DFT results

Crystal, System, Method, Average Pb–host bond length in the topmost atomic layer [Å], Mean distance from Pb in the second atomic layer to its bonded host neighbours [Å], "Mean bond length of Pb to its host neighbors in the third layer, inter-row site [Å]", "Average Pb–host bond length, fourth atomic layer, between dimer rows [Å]", Average bond length between a Pb atom in the sixth atomic layer and its host neighbors [Å], Mean Pb–host bond length in the ninth atomic layer [Å]
clean Ge(001)-(2×1) surface, "neutral Pb atom on Ge's site, lateral cell area of 1.28 nm²", r2SCAN+rVV10, 2.82, 2.75, 2.67, 2.66, 2.64, 2.63